Calculated properties

Task: estimate the PBE0-D3(BJ) on r2SCAN+rVV10 geometries result for one Ne atom in amorphous Si₃₆N₂₂C₂₈H₅₄ (SiCN:H, [H] = 39 at.%) (lowest-energy site in one cell, centered 2.72 Å from the nearest atom of the pristine glass, shortest contact Ne–H 2.73 Å) (remark: not checked against measurements; the glass is a bond-switching model).
Answer: energy of solution from the gas phase (negative if energetically favourable) -0.07 eV

Task: estimate the rev-vdW-DF2//r2SCAN+rVV10 result for the reaction MoO2Cl2 → MoO2Cl* + Cl* on Co native oxide surface model: wurtzite CoO(0001), 5.7 OH/nm², all bridging (cell footprint 1.40 nm²) (remark: r2SCAN+rVV10 missed its lab check on barriers; other bonds change too; this method nearly closes the oxide's gap).
Answer: energy of the transition state with respect to the separated reactants -2.07 eV